First-principles data

r²SCAN+rVV10 run on methylated amorphous SiO2 with 2.8 Si-CH3/nm² and 1.4 OH/nm² (model of SiOCH), isopropoxodimethylaluminium adsorbed, 1.45 nm² cell (remark: one patch of a glass that a learned potential made; the slab may have a lower form) finished: shortest Al–O distance between the molecule and the surface (Al in the molecule, O in the surface) = 1.84 Å, shortest O–Si distance between the molecule and the surface (O in the molecule, Si in the surface) = 1.77 Å, percentage elongation of the most stretched Al-O bond of the adsorbate = 9 %, net molecular charge in the adsorbed state (Bader partitioning) = 0.07 e
r²SCAN+rVV10 run on OH-terminated amorphous Al2O3 (7.2 OH nm⁻²), trimethylaluminium adsorbed on a full inhibitor layer of (dimethylamino)trimethylsilane (bound by SiMe3(NMe2) + H* → SiC3H9* + C2H7N; 2.7 per nm²), less one molecule per cell,, 1.11 nm² cell (remark: one patch of a glass that a learned potential made; the slab has a lower form) finished: shortest Al–O distance between the molecule and the surface (Al in the molecule, O in the surface) = 1.90 Å, z-position of the precursor Al relative to the top heavy atom of the undisturbed layer = -1.7 Å, net molecular charge in the adsorbed state (Bader partitioning) = 0.03 e